Simulation summary

| crystal | symmetry | functional | mean electron mass [m_e] |
|---|---|---|---|
| InGaAlP3 | P3m1 | DFT-r2SCAN | 0.16 |